Crystal & Symmetry & Case & Theory & Distance from the Gd atom to its nearest neighbour, C (charge -1) [Å] & Displacement of the Gd atom from the lattice site (charge -1) [Å] \\
\hline
C & Fd-3m & Gd on C's site & DFT-HSE06 & 1.97 & 0.09 \\